Calculated properties

Compound, System, Method, Remark, Dissociation energy at 0 K [eV]
the gas-phase dissociation PEt2⁻ → PEt + C2H5⁻, -, ωB97M-V//ωB97X-D3(BJ), not checked against measurements, 3.86
gas-phase dissociation Co(CO)(NO)(NCMe)⁺ → Co(CO)(NCMe) + NO⁺, NCMe: acetonitrile, ωB97M-V//ωB97X-D3(BJ), not checked against measurements; the double hybrid and the other functionals disagree; spin-contaminated, 4.62
the gas-phase dissociation GeCl2(NEt2)⁻ → GeCl2 + NEt2⁻, -, ωB97M-V//ωB97X-D3(BJ), not checked against measurements, 3.55
gas-phase dissociation InH(OMe)⁺ → In(OMe) + H⁺, -, ωB97M-V//ωB97X-D3(BJ), not checked against measurements, 7.37
gas-phase dissociation MoCl3(OtBu)⁻ → MoCl2(OtBu) + Cl⁻, -, ωB97M-V//ωB97X-D3(BJ), not checked against measurements, 2.14
gas-phase dissociation GeMe3(Me-amd)⁺ → GeMe3⁺ + Me-amd, "Me-amd: N,N'-dimethylacetamidinato", ωB97M-V//ωB97X-D3(BJ), not checked against measurements, 2.44
CHFBr⁺ + Cl dissociation pathway of isolated CHFClBr⁺, -, ωB97M-V//ωB97X-D3(BJ), not checked against measurements, 1.03
unimolecular decomposition GeBr4⁻ → Br⁻ + GeBr3 in vacuum, -, ωB97M-V//ωB97X-D3(BJ), not checked against measurements, 2.00
gas-phase dissociation Ir(Me-amd)(C2H4)2⁺ → Ir(Me-amd)(C2H4)⁺ + C2H4, "Me-amd: N,N'-dimethylacetamidinato", ωB97M-V//ωB97X-D3(BJ), not checked against measurements, 1.69
ZrF2(NH2)⁺ + F dissociation pathway of isolated ZrF3(NH2)⁺, -, ωB97M-V//ωB97X-D3(BJ), not checked against measurements, 3.91
Ge(SiH3)3⁻(g) → Ge(SiH3)2⁻(g) + SiH3(g), -, ωB97M-V//ωB97X-D3(BJ), not checked against measurements, 2.93
breakup of the free Sb(CF3)2⁻ ion into separated Sb(CF3) and CF3⁻ fragments, -, ωB97M-V//ωB97X-D3(BJ), not checked against measurements, 2.89
the gas-phase dissociation Ir(hfac)(CO)⁺ → Ir(hfac)⁺ + CO, hfac: hexafluoroacetylacetonato, ωB97M-V//ωB97X-D3(BJ), not checked against measurements; far from the other functionals, 2.40
the gas-phase dissociation CHBr2⁻ → CBr2 + H⁻, -, ωB97M-V//ωB97X-D3(BJ), not checked against measurements, 4.65
gas-phase dissociation SnH2(NMe2)2⁻ → SnH(NMe2)2⁻ + H, -, ωB97M-V//ωB97X-D3(BJ), not checked against measurements; the ion is at best metastable, 0.90
gas-phase dissociation Hf(MeCp)Me(OMe)⁻ → Hf(MeCp)Me⁻ + OCH3, -, ωB97M-V//ωB97X-D3(BJ), not checked against measurements; more diffuse functions might bind the anion more, 4.93
loss of a neutral I atom from gaseous ZrI⁻ to give Zr⁻, -, ωB97M-V//ωB97X-D3(BJ), "not checked against measurements; includes a large, rough spin-orbit shift; an atom's spin-orbit lowering may be too small", 4.08
breakup of free Mo(CO)3(PH3)⁺ into the PH3⁺ fragment ion and its neutral partner Mo(CO)3, -, ωB97M-V//ωB97X-D3(BJ), not checked against measurements; far from the other functionals, 3.84
the gas-phase dissociation SnMeF2⁺ → SnF2 + CH3⁺, -, ωB97M-V//ωB97X-D3(BJ), not checked against measurements, 2.15
reaction Y(SH)⁺(g) → Y⁺(g) + SH(g), -, ωB97M-V//ωB97X-D3(BJ), not checked against measurements; a ground state's spin is unsure; spin-contaminated, 3.63
the gas-phase dissociation GaMe2Cl⁺ → GaMeCl⁺ + CH3, -, ωB97M-V//ωB97X-D3(BJ), not checked against measurements, 0.75
gas-phase dissociation Sn(OtBu)⁺ → Sn⁺ + OtBu, -, ωB97M-V//ωB97X-D3(BJ), not checked against measurements, 4.02
unimolecular decomposition GaH3(CO)⁻ → H + GaH2(CO)⁻ in vacuum, -, ωB97M-V//ωB97X-D3(BJ), not checked against measurements, 2.64
gas-phase dissociation GaMe(NEt2)⁺ → Ga(NEt2) + CH3⁺, -, ωB97M-V//ωB97X-D3(BJ), not checked against measurements, 5.16